Calculated properties

Crystal & Symmetry & Theory & Result \\
\hline
tetragonal La$_{3}$MgIn$_{12}$ & #123 & r2SCAN meta-GGA & orbital-resolved DOS at E$_{F}$ for La 5d (eV⁻¹ per La atom) 0.54; orbital-resolved DOS at E$_{F}$ for La 4f (eV⁻¹ per La atom) 0.13; orbital-resolved DOS at E$_{F}$ for In 5s (eV⁻¹ per In atom) 0.096; orbital-resolved DOS at E$_{F}$ for In 5p (eV⁻¹ per In atom) 0.29 \\
Sr2PdGa3Al4 & P-4m2 & r2SCAN meta-GGA & orbital-resolved DOS at E$_{F}$ for Sr 4d (eV⁻¹ per Sr atom) 0.36; orbital-resolved DOS at E$_{F}$ for Pd 4d (eV⁻¹ per Pd atom) 0.18; orbital-resolved DOS at E$_{F}$ for Ga 4s (eV⁻¹ per Ga atom) 0.025; orbital-resolved DOS at E$_{F}$ for Ga 4p (eV⁻¹ per Ga atom) 0.26; orbital-resolved DOS at E$_{F}$ for Al 3p (eV⁻¹ per Al atom) 0.24 \\
orthorhombic Y$_{2}$Pt$_{4}$Zn$_{3}$ & #64 & r2SCAN meta-GGA & orbital-resolved DOS at E$_{F}$ for Y 4d (eV⁻¹ per Y atom) 0.46; orbital-resolved DOS at E$_{F}$ for Pt 5d (eV⁻¹ per Pt atom) 0.16; orbital-resolved DOS at E$_{F}$ for Zn 3d (eV⁻¹ per Zn atom) 0.012 \\
MgGa3 & Pmm2 & r2SCAN meta-GGA & orbital-resolved DOS at E$_{F}$ for Ga 4s (eV⁻¹ per Ga atom) 0.12; orbital-resolved DOS at E$_{F}$ for Ga 4p (eV⁻¹ per Ga atom) 0.34 \\
orthorhombic SrZnGa$_{2}$Si & #44 & r2SCAN meta-GGA & orbital-resolved DOS at E$_{F}$ for Sr 4d (eV⁻¹ per Sr atom) 0.15; orbital-resolved DOS at E$_{F}$ for Zn 3d (eV⁻¹ per Zn atom) 0.009; orbital-resolved DOS at E$_{F}$ for Ga 4s (eV⁻¹ per Ga atom) 0.052; orbital-resolved DOS at E$_{F}$ for Ga 4p (eV⁻¹ per Ga atom) 0.19; orbital-resolved DOS at E$_{F}$ for Si 3p (eV⁻¹ per Si atom) 0.21 \\
La6Ge2AsTe3 & C2/m & r2SCAN+rVV10 & orbital-resolved DOS at E$_{F}$ for Te 5s (eV⁻¹ per Te atom) 0.001; orbital-resolved DOS at E$_{F}$ for Te 5p (eV⁻¹ per Te atom) 0.045 \\
YMnAl & Pnma & r2SCAN meta-GGA & orbital-resolved DOS at E$_{F}$ for Y 4d (eV⁻¹ per Y atom) 0.40; orbital-resolved DOS at E$_{F}$ for Mn 3d (eV⁻¹ per Mn atom) 0.26; orbital-resolved DOS at E$_{F}$ for Al 3p (eV⁻¹ per Al atom) 0.23 \\
V12GaGe3 & Pmmm & r2SCAN meta-GGA & orbital-resolved DOS at E$_{F}$ for V 3d (eV⁻¹ per V atom) 1.41; orbital-resolved DOS at E$_{F}$ for Ga 4s (eV⁻¹ per Ga atom) 0.016; orbital-resolved DOS at E$_{F}$ for Ga 4p (eV⁻¹ per Ga atom) 0.30; orbital-resolved DOS at E$_{F}$ for Ge 4s (eV⁻¹ per Ge atom) 0.017; orbital-resolved DOS at E$_{F}$ for Ge 4p (eV⁻¹ per Ge atom) 0.18 \\
orthorhombic AuScSnTe$_{3}$ & #63 & r2SCAN+rVV10 & orbital-resolved DOS at E$_{F}$ for Au 5d (eV⁻¹ per Au atom) 0.053; orbital-resolved DOS at E$_{F}$ for Sc 3d (eV⁻¹ per Sc atom) 0.065; orbital-resolved DOS at E$_{F}$ for Sn 5s (eV⁻¹ per Sn atom) 0.009; orbital-resolved DOS at E$_{F}$ for Sn 5p (eV⁻¹ per Sn atom) 0.12; orbital-resolved DOS at E$_{F}$ for Te 5s (eV⁻¹ per Te atom) 0.001; orbital-resolved DOS at E$_{F}$ for Te 5p (eV⁻¹ per Te atom) 0.11 \\
cubic LiPd$_{6}$Pt & #225 & r2SCAN meta-GGA & orbital-resolved DOS at E$_{F}$ for Pd 4d (eV⁻¹ per Pd atom) 1.38; orbital-resolved DOS at E$_{F}$ for Pt 5d (eV⁻¹ per Pt atom) 1.68 \\
Y4AuTe & Pnma, #62 & r2SCAN meta-GGA & orbital-resolved DOS at E$_{F}$ for Y 4d (eV⁻¹ per Y atom) 0.84; orbital-resolved DOS at E$_{F}$ for Au 5d (eV⁻¹ per Au atom) 0.063; orbital-resolved DOS at E$_{F}$ for Te 5s (eV⁻¹ per Te atom) 0.009; orbital-resolved DOS at E$_{F}$ for Te 5p (eV⁻¹ per Te atom) 0.040 \\
hexagonal Zr$_{6}$RuGe$_{2}$ & #189 & r2SCAN meta-GGA & orbital-resolved DOS at E$_{F}$ for Zr 4d (eV⁻¹ per Zr atom) 1.27; orbital-resolved DOS at E$_{F}$ for Ru 4d (eV⁻¹ per Ru atom) 0.78; orbital-resolved DOS at E$_{F}$ for Ge 4s (eV⁻¹ per Ge atom) 0.014; orbital-resolved DOS at E$_{F}$ for Ge 4p (eV⁻¹ per Ge atom) 0.36 \\